Computed values

| Crystal | Symmetry | Method | Result |
|---|---|---|---|
| Sn2O(CO3) | P212121 | HSE06 | calculated E_gap 4.12 eV |
| La6Ru2N | P2_1/c | r2SCAN | enthalpy of formation -0.54 eV per atom |